* vacuum-separated Hf0.5Zr0.5O2 (001) slab containing 6 cation layers and constructed from the monoclinic structure (space group P21/c), planes alternating Hf and Zr, 2×1 in-plane supercell, unpassivated, 2 Y substituting Hf plus 1 O vacancy per 53 Å² surface cell, dopants in the top cation layer at the lower-vacuum-level face of the undoped film: PBEsol on r²SCAN+rVV10 geometries (remark: not checked against measurements) ΔE_sol (host + bixbyite Y2O3 → doped host + monoclinic HfO2) -0.238 eV per Y, vacuum-level offset relative to its undoped value (high-E_vac face minus low-E_vac face, labelled prior to doping) 0.68 eV
* free-standing (101) slab of tetragonal (P42/nmc) HfO2 with 6 cation layers, indexed on a 3.6 × 3.6 × 5.2 Å cell, with 2 H2O taken up on each face, doped with 2 Y for Hf and 1 O vacancy per 45 Å² cell, dopants in the outermost cation layer at the face with the lower vacuum level before doping: r²SCAN on r²SCAN+rVV10 geometries (remark: not checked against measurements; includes the doped film's leaving its phase) ΔE_sol (host + bixbyite Y2O3 → doped host + monoclinic HfO2) -0.796 eV per Y